amorphous indium gallium zinc oxide with an atomic ratio of In:Ga:Zn = 3:2:1, Ga atom (bonded to 4 O; 3.10 Å from the defect) at an O vacancy holding one H (charge -1; as H on metal; the missing O was bonded to 2 In and 1 Ga; nearest metals Ga at 1.7 Å, In at 1.8 Å, In at 2.2 Å, Ga at 3.1 Å and Ga at 3.4 Å); DFT (r2SCAN) (remark: not checked against measurements; a learned potential made the glass; it may ionize in a larger cell; metals trap two of the electrons, and in HSE06 such forms are almost never as stable as charge +1; without the cell's charged background, about 0.2 eV higher per unit of positive charge; with the core hole its sign may differ); initial-state chemical shift of the Ga 1s binding energy from its mean in the defect-free film: 0.07 eV; ΔE$_B$(Ga 1s, initial state) with respect to the same site in the defect-free cell: 0.05 eV
amorphous Ga$_2$O$_3$, Ga atom (bonded to 4 O; 2.46 Å from the defect) at interstitial H (charge +1; as a hydroxyl; nearest metals Ga at 2.4 Å, Ga at 2.5 Å, Ga at 2.5 Å, Ga at 2.6 Å and Ga at 3.0 Å); DFT (r2SCAN) (remark: not checked against measurements; a learned potential made the glass; without the cell's charged background, about 0.2 eV higher per unit of positive charge; with the core hole its sign may differ); initial-state chemical shift of the Ga 1s binding energy from its mean in the defect-free film: -0.03 eV; ΔE$_B$(Ga 1s, initial state) with respect to the same site in the defect-free cell: 0.12 eV
amorphous oxide of In and Ga in the atomic ratio 1:5, Ga atom (bonded to 5 O; to 4 O without the defect; 2.37 Å from the defect) at interstitial H (charge -1; as a hydroxyl; nearest metals Ga at 2.4 Å, Ga at 2.7 Å, In at 2.7 Å, Ga at 2.8 Å and In at 3.2 Å); DFT (r2SCAN) (remark: not checked against measurements; a learned potential made the glass; it may ionize in a larger cell; metals trap two of the electrons, and in HSE06 such forms are almost never as stable as charge +1; without the cell's charged background, about 0.2 eV higher per unit of positive charge; with the core hole its sign may differ); initial-state chemical shift of the Ga 1s binding energy from its mean in the defect-free film: -0.14 eV; ΔE$_B$(Ga 1s, initial state) with respect to the same site in the defect-free cell: 0.09 eV
amorphous oxide of Ga and Zn in the atomic ratio 1:1, Ga atom (bonded to 4 O; 3.36 Å from the defect) at an O vacancy holding two H (charge +2; as one H on metal and a hydroxyl; the missing O was bonded to 2 Ga and 1 Zn; nearest metals Ga at 1.7 Å, Ga at 1.9 Å, Zn at 2.3 Å, Zn at 2.7 Å and Ga at 3.4 Å); DFT (r2SCAN) (remark: not checked against measurements; a learned potential made the glass; without the cell's charged background, about 0.2 eV higher per unit of positive charge; with the core hole its sign may differ); initial-state chemical shift of the Ga 1s binding energy from its mean in the defect-free film: 0.74 eV; ΔE$_B$(Ga 1s, initial state) with respect to the same site in the defect-free cell: 0.33 eV
amorphous indium gallium zinc oxide with an atomic ratio of In:Ga:Zn = 1:1:2, Ga atom (bonded to 4 O; 3.57 Å from the defect) at an O vacancy with one H 3.1 Å away (charge -1; as H on metal; the missing O was bonded to 2 Ga and 1 Zn; the metals nearest to the vacant site are In at 1.8 Å, Zn at 2.1 Å, Ga at 2.7 Å, In at 3.0 Å and Ga at 3.1 Å); DFT (r2SCAN) (remark: not checked against measurements; a learned potential made the glass; it may ionize in a larger cell; metals trap two of the electrons, and in HSE06 such forms are almost never as stable as charge +1; without the cell's charged background, about 0.2 eV higher per unit of positive charge; with the core hole its sign may differ); initial-state chemical shift of the Ga 1s binding energy from its mean in the defect-free film: 0.11 eV; ΔE$_B$(Ga 1s, initial state) with respect to the same site in the defect-free cell: 0.08 eV
amorphous oxide of Ga and Zn in the atomic ratio 5:1, Ga atom (bonded to 5 O; 2.62 Å from the defect) at an O vacancy (charge +2; the missing O was bonded to 3 Ga; nearest metals Ga at 1.8 Å, Ga at 1.9 Å, Ga at 2.6 Å, Ga at 3.2 Å and Ga at 3.3 Å); DFT (r2SCAN) (remark: not checked against measurements; a learned potential made the glass; includes a lasting rearrangement of the glass; without the cell's charged background, about 0.2 eV higher per unit of positive charge; with the core hole its sign may differ); initial-state chemical shift of the Ga 1s binding energy from its mean in the defect-free film: 0.03 eV; ΔE$_B$(Ga 1s, initial state) with respect to the same site in the defect-free cell: 0.01 eV
amorphous indium gallium zinc oxide with an atomic ratio of In:Ga:Zn = 2:3:1, Ga atom (bonded to 4 O; 3.51 Å from the defect) at an O vacancy (charge +2; the missing O was bonded to 2 In and 2 Ga; nearest metals Ga at 2.2 Å, In at 2.4 Å, In at 2.5 Å, Ga at 3.0 Å and Ga at 3.3 Å); DFT (r2SCAN) (remark: not checked against measurements; a learned potential made the glass; without the cell's charged background, about 0.2 eV higher per unit of positive charge; with the core hole its sign may differ); initial-state chemical shift of the Ga 1s binding energy from its mean in the defect-free film: -0.03 eV; ΔE$_B$(Ga 1s, initial state) with respect to the same site in the defect-free cell: -0.02 eV
amorphous Ga-Zn oxide (Ga:Zn = 1:5), Ga atom (bonded to 4 O; 3.85 Å from the defect) at an O vacancy holding one H (charge +1; as H on metal; the missing O was bonded to 1 Ga and 3 Zn; nearest metals Ga at 1.8 Å, Zn at 2.1 Å, Zn at 2.6 Å, Zn at 2.8 Å and Ga at 3.2 Å); DFT (r2SCAN) (remark: not checked against measurements; a learned potential made the glass; without the cell's charged background, about 0.2 eV higher per unit of positive charge; with the core hole its sign may differ); initial-state chemical shift of the Ga 1s binding energy from its mean in the defect-free film: 0.32 eV; ΔE$_B$(Ga 1s, initial state) with respect to the same site in the defect-free cell: 0.01 eV
amorphous indium gallium zinc oxide with an atomic ratio of In:Ga:Zn = 1:4:1, Ga atom (bonded to 5 O; to 4 O without the defect; 3.27 Å from the defect) at interstitial H (charge -1; as a hydroxyl; nearest metals Ga at 2.4 Å, Ga at 2.7 Å, In at 2.8 Å, In at 3.0 Å and Ga at 3.1 Å); DFT (r2SCAN) (remark: not checked against measurements; a learned potential made the glass; metals trap two of the electrons, and in HSE06 such forms are almost never as stable as charge +1; without the cell's charged background, about 0.2 eV higher per unit of positive charge; with the core hole its sign may differ); initial-state chemical shift of the Ga 1s binding energy from its mean in the defect-free film: -0.08 eV; ΔE$_B$(Ga 1s, initial state) with respect to the same site in the defect-free cell: -0.33 eV
amorphous oxide of In and Ga in the atomic ratio 1:2, Ga atom (bonded to 5 O; 3.77 Å from the defect) at an O vacancy holding one H (charge -1; as H on metal; the missing O was bonded to 3 In and 1 Ga; nearest metals Ga at 1.8 Å, In at 2.2 Å, In at 2.4 Å, In at 2.7 Å and Ga at 2.8 Å); DFT (r2SCAN) (remark: not checked against measurements; a learned potential made the glass; metals trap two of the electrons, and in HSE06 such forms are almost never as stable as charge +1; includes a lasting rearrangement of the glass; without the cell's charged background, about 0.2 eV higher per unit of positive charge; with the core hole its sign may differ); initial-state chemical shift of the Ga 1s binding energy from its mean in the defect-free film: 0.16 eV; ΔE$_B$(Ga 1s, initial state) with respect to the same site in the defect-free cell: 0.05 eV
amorphous oxide of Ga and Zn in the atomic ratio 2:1, Ga atom (bonded to 4 O; 3.96 Å from the defect) at an O vacancy with one H 3.4 Å away (charge +1; as H on metal; the missing O was bonded to 2 Ga and 1 Zn; the metals nearest to the vacant site are Ga at 1.7 Å, Ga at 2.0 Å, Zn at 2.1 Å, Ga at 3.3 Å and Zn at 3.4 Å); DFT (r2SCAN) (remark: not checked against measurements; a learned potential made the glass; without the cell's charged background, about 0.2 eV higher per unit of positive charge; with the core hole its sign may differ); initial-state chemical shift of the Ga 1s binding energy from its mean in the defect-free film: 0.02 eV; ΔE$_B$(Ga 1s, initial state) with respect to the same site in the defect-free cell: 0.28 eV
amorphous oxide of In and Ga in the atomic ratio 1:1, Ga atom (bonded to 5 O; 2.59 Å from the defect) at interstitial H (charge -1; as a hydroxyl; nearest metals Ga at 2.6 Å, In at 2.7 Å, In at 2.9 Å, In at 2.9 Å and Ga at 2.9 Å); DFT (r2SCAN) (remark: not checked against measurements; a learned potential made the glass; metals trap two of the electrons, and in HSE06 such forms are almost never as stable as charge +1; without the cell's charged background, about 0.2 eV higher per unit of positive charge; with the core hole its sign may differ); initial-state chemical shift of the Ga 1s binding energy from its mean in the defect-free film: 0.27 eV; ΔE$_B$(Ga 1s, initial state) with respect to the same site in the defect-free cell: 0.23 eV
amorphous InGaZnO$_4$, Ga atom (bonded to 4 O; 3.86 Å from the defect) at an O vacancy with one H 2.1 Å away (charge -1; as H on metal; the missing O was bonded to 1 Ga and 2 Zn; the metals nearest to the vacant site are Zn at 1.4 Å, Ga at 1.6 Å, Zn at 2.8 Å, Zn at 3.4 Å and Zn at 3.6 Å); DFT (r2SCAN) (remark: not checked against measurements; a learned potential made the glass; metals trap two of the electrons, and in HSE06 such forms are almost never as stable as charge +1; without the cell's charged background, about 0.2 eV higher per unit of positive charge; with the core hole its sign may differ); initial-state chemical shift of the Ga 1s binding energy from its mean in the defect-free film: -0.21 eV; ΔE$_B$(Ga 1s, initial state) with respect to the same site in the defect-free cell: -0.18 eV
amorphous oxide of In and Ga in the atomic ratio 2:1, Ga atom (bonded to 5 O; 2.45 Å from the defect) at interstitial H (charge +1; as a hydroxyl; nearest metals In at 2.3 Å, Ga at 2.4 Å, Ga at 2.7 Å, In at 3.0 Å and In at 3.2 Å); DFT (r2SCAN) (remark: not checked against measurements; a learned potential made the glass; without the cell's charged background, about 0.2 eV higher per unit of positive charge; with the core hole its sign may differ); initial-state chemical shift of the Ga 1s binding energy from its mean in the defect-free film: 0.06 eV; ΔE$_B$(Ga 1s, initial state) with respect to the same site in the defect-free cell: 0.14 eV
amorphous oxide of Ga and Zn in the atomic ratio 1:2, Ga atom (bonded to 4 O; 2.49 Å from the defect) at an O vacancy (charge +2; the missing O was bonded to 2 Ga and 2 Zn; nearest metals Zn at 2.1 Å, Ga at 2.2 Å, Ga at 2.5 Å, Zn at 2.6 Å and Zn at 3.1 Å); DFT (r2SCAN) (remark: not checked against measurements; a learned potential made the glass; includes a lasting rearrangement of the glass; without the cell's charged background, about 0.2 eV higher per unit of positive charge; with the core hole its sign may differ); initial-state chemical shift of the Ga 1s binding energy from its mean in the defect-free film: 0.56 eV; ΔE$_B$(Ga 1s, initial state) with respect to the same site in the defect-free cell: 0.59 eV
amorphous indium gallium zinc oxide with an atomic ratio of In:Ga:Zn = 1:2:1, Ga atom (bonded to 4 O; 2.88 Å from the defect) at interstitial H (charge -1; as H on metal; nearest metals Ga at 1.6 Å, Ga at 2.7 Å, Ga at 2.9 Å, Zn at 3.2 Å and Zn at 3.4 Å); DFT (r2SCAN) (remark: not checked against measurements; a learned potential made the glass; usually not the lowest form at this charge; without the cell's charged background, about 0.2 eV higher per unit of positive charge; with the core hole its sign may differ); initial-state chemical shift of the Ga 1s binding energy from its mean in the defect-free film: 0.27 eV; ΔE$_B$(Ga 1s, initial state) with respect to the same site in the defect-free cell: 0.09 eV